binary-encounter-Bethe (BEB) theory on G0W0 levels//ωB97X-D3(BJ) gives gaseous InH(NMe2)2 (name: bis(dimethylamido)hydridoindium) (remark: not checked against measurements) an electron ionization (EI) cross-section peak energy of 74 eV.
binary-encounter-Bethe (BEB) theory on G0W0 levels//ωB97X-D3(BJ) predicts that gaseous BaMe (name: methylbarium) (remark: not checked against measurements; too low, as an outer core shell is left out) has an electron ionization (EI) cross-section peak energy of 38 eV.
binary-encounter-Bethe (BEB) theory on G0W0 levels//ωB97X-D3(BJ) predicts that gaseous SbMe2Ph (name: dimethyl(phenyl)antimony) (remark: not checked against measurements) has an electron ionization (EI) cross-section peak energy of 66 eV.
binary-encounter-Bethe (BEB) theory on Hartree-Fock orbitals with an ωB97M-V threshold gives gaseous GeMe3(dmp) (name: (3-dimethylaminopropyl)trimethylgermane) (remark: not checked against measurements) an electron ionization (EI) cross-section peak energy of 73 eV.
binary-encounter-Bethe (BEB) theory on G0W0 levels//ωB97X-D3(BJ) predicts that gaseous InMe2(OCH2CF3) (name: dimethyl(2,2,2-trifluoroethoxo)indium) (remark: not checked against measurements) has an electron ionization (EI) cross-section peak energy of 91 eV.
binary-encounter-Bethe (BEB) theory on G0W0 levels//ωB97X-D3(BJ) predicts that gaseous GeMe3(CH2tBu) (name: trimethyl(neopentyl)germane) (remark: not checked against measurements) has an electron ionization (EI) cross-section peak energy of 70 eV.
binary-encounter-Bethe (BEB) theory on G0W0 levels//ωB97X-D3(BJ) predicts that gaseous GeMe(vinyl) (name: methyl(vinyl)germanium) (remark: not checked against measurements) has an electron ionization (EI) cross-section peak energy of 64 eV.
binary-encounter-Bethe (BEB) theory on G0W0 levels//ωB97X-D3(BJ) predicts that gaseous MgH(NHMe) (name: hydrido(methylamido)magnesium) (remark: not checked against measurements) has an electron ionization (EI) cross-section peak energy of 64 eV.
binary-encounter-Bethe (BEB) theory on G0W0 levels//ωB97X-D3(BJ) gives gaseous c-C3H6 (name: cyclopropane) (remark: not checked against measurements) an electron ionization (EI) cross-section peak energy of 73 eV.
binary-encounter-Bethe (BEB) theory on G0W0 levels//ωB97X-D3(BJ) gives gaseous BeCl2 (name: beryllium dichloride) (remark: not checked against measurements) an electron ionization (EI) cross-section peak energy of 68 eV.
binary-encounter-Bethe (BEB) theory on G0W0 levels//ωB97X-D3(BJ) predicts that gaseous SnCl3(NH2) (name: amidotrichlorotin) (remark: not checked against measurements) has an electron ionization (EI) cross-section peak energy of 68 eV.
binary-encounter-Bethe (BEB) theory on G0W0 levels//ωB97X-D3(BJ) gives gaseous SnH2Me (name: dihydrido(methyl)tin) (remark: not checked against measurements) an electron ionization (EI) cross-section peak energy of 58 eV.
binary-encounter-Bethe (BEB) theory on G0W0 levels//ωB97X-D3(BJ) predicts that gaseous ZnMe(OEt) (name: ethoxo(methyl)zinc) (remark: not checked against measurements) has an electron ionization (EI) cross-section peak energy of 84 eV.
binary-encounter-Bethe (BEB) theory on G0W0 levels//ωB97X-D3(BJ) gives gaseous PbS2 (name: lead disulfide) (remark: not checked against measurements; too low, as an outer core shell is left out) an electron ionization (EI) cross-section peak energy of 54 eV.
binary-encounter-Bethe (BEB) theory on G0W0 levels//ωB97X-D3(BJ) predicts that gaseous NHF (name: fluorohydridonitrogen) (remark: not checked against measurements) has an electron ionization (EI) cross-section peak energy of 104 eV.
binary-encounter-Bethe (BEB) theory on G0W0 levels//ωB97X-D3(BJ) gives gaseous SeMePh (name: methyl(phenyl)selenium) (remark: not checked against measurements) an electron ionization (EI) cross-section peak energy of 68 eV.
binary-encounter-Bethe (BEB) theory on G0W0 levels//ωB97X-D3(BJ) predicts that gaseous SnMe2 (name: dimethyltin) (remark: not checked against measurements) has an electron ionization (EI) cross-section peak energy of 60 eV.
binary-encounter-Bethe (BEB) theory on G0W0 levels//ωB97X-D3(BJ) predicts that gaseous ZnH2 (name: zinc dihydride) (remark: not checked against measurements) has an electron ionization (EI) cross-section peak energy of 78 eV.
binary-encounter-Bethe (BEB) theory on G0W0 levels//ωB97X-D3(BJ) predicts that gaseous SeMeCl (name: chloro(methyl)selenium) (remark: not checked against measurements) has an electron ionization (EI) cross-section peak energy of 64 eV.
binary-encounter-Bethe (BEB) theory on G0W0 levels//ωB97X-D3(BJ) predicts that gaseous GeMe3(SMe) (name: (methanethiolato)trimethylgermane) (remark: not checked against measurements) has an electron ionization (EI) cross-section peak energy of 66 eV.
binary-encounter-Bethe (BEB) theory on G0W0 levels//ωB97X-D3(BJ) gives gaseous Si(NH2) (name: amidosilicon) (remark: not checked against measurements) an electron ionization (EI) cross-section peak energy of 58 eV.